First-principles data

formula & symmetry & system & method & remark & result \\
\hline
yttrium aluminum garnet (Y3Al5O12) & - & Ba_Y & r²SCAN with HSE06 band edges + a polaron self-interaction correction & this method missed its lab check on levels & zero-phonon line (ZPL) for electron capture at q = 0 4.66 eV; Franck-Condon shift dFC for capture of an electron by a center of charge 0 1.00 eV; mean energy of the phonons coupled to electron capture by a center of charge 0 66 meV; lower bound on the Huang–Rhys factor S for electron capture in charge state 0 15.1; classical nonradiative multiphonon (NMP) barrier for electron capture in charge state 0 3.37 eV; emission linewidth at 300 K for electron capture by the 0 charge state 0.65 eV \\
zinc-blende CdTe & F-43m & interstitial Al & r²SCAN+rVV10 with HSE06 band edges & a lower state may be missing; a charge may not be stable; the guest may have taken a host atom's site & ZPL energy for hole capture by the +1 charge state 0.80 eV; lattice relaxation energy for hole capture by the +1 charge state 0.30 eV; mean energy of the phonons coupled to hole capture by a centre of charge +1 25 meV; classical hole capture barrier from the configuration coordinate diagram (initial charge +1) 0.20 eV; spectral width of the emission at T = 300 K (h⁺ capture, initial q = +1) 0.31 eV \\
rhombohedral BaTiO3 & No. 160 & Au_Ti & DFT-HSE06 & - & ZPL energy for hole capture by the -2 charge state 2.24 eV; lattice relaxation energy for hole capture by the -2 charge state 1.06 eV; mean energy of the phonons coupled to hole capture by a centre of charge -2 72 meV; lower-bound Huang-Rhys factor for capture of a hole by the defect with charge -2 14.8; classical hole capture barrier from the configuration coordinate diagram (initial charge -2) 0.33 eV; PL band maximum ħω_max for radiative capture of a VBM hole in charge state -2 1.18 eV \\
wurtzite BeO & No. 186 & Gd_Be & r²SCAN with HSE06 band edges & the carriers may be the host's own; this method missed its lab check on levels & ZPL energy for hole capture by the 0 charge state 7.81 eV; lattice relaxation energy for hole capture by the 0 charge state 1.08 eV; mean energy of the phonons coupled to hole capture by a centre of charge 0 104 meV; lower-bound Huang-Rhys factor for capture of a hole by the defect with charge 0 10.4; classical hole capture barrier from the configuration coordinate diagram (initial charge 0) 10.43 eV; spectral width of the emission at T = 300 K (h⁺ capture, initial q = 0) 0.81 eV \\
cubic Al1 As8 Ga7 & No. 216 & Sr_Ga, ordered alloy, 24g site, 4 As neighbours at a mean 2.46 Å & r²SCAN with HSE06 band edges & this method missed its lab check on levels & zero-phonon line (ZPL) for electron capture at q = 0 1.01 eV \\
rhombohedral LaAlO3 & - & Ag_i & r²SCAN with HSE06 band edges & a lower state may be missing & zero-phonon line (ZPL) for electron capture at q = +2 3.51 eV; Franck-Condon shift dFC for capture of an electron by a center of charge +2 1.02 eV; mean energy of the phonons coupled to electron capture by a center of charge +2 78 meV; lower bound on the Huang–Rhys factor S for electron capture in charge state +2 13.1; classical nonradiative multiphonon (NMP) barrier for electron capture in charge state +2 1.52 eV; emission linewidth at 300 K for electron capture by the +2 charge state 0.70 eV \\
ordered In0.25Al0.75P & P-43m & Bi at the Al position, an ordered alloy & DD-RSH-CAM & - & ZPL energy for hole capture by the 0 charge state 1.28 eV; lattice relaxation energy for hole capture by the 0 charge state 0.17 eV; mean energy of the phonons coupled to hole capture by a centre of charge 0 39 meV; lower-bound Huang-Rhys factor for capture of a hole by the defect with charge 0 4.3; classical hole capture barrier from the configuration coordinate diagram (initial charge 0) 1.82 eV; PL band maximum ħω_max for radiative capture of a VBM hole in charge state 0 1.11 eV \\
YAl3N4 & Cm & Ba on Y's site, an ordered alloy & r²SCAN with HSE06 band edges & this method missed its lab check on levels & zero-phonon line (ZPL) for electron capture at q = 0 2.15 eV; Franck-Condon shift dFC for capture of an electron by a center of charge 0 0.62 eV; mean energy of the phonons coupled to electron capture by a center of charge 0 57 meV; lower bound on the Huang–Rhys factor S for electron capture in charge state 0 10.9; classical nonradiative multiphonon (NMP) barrier for electron capture in charge state 0 0.93 eV; emission linewidth at 300 K for electron capture by the 0 charge state 0.50 eV \\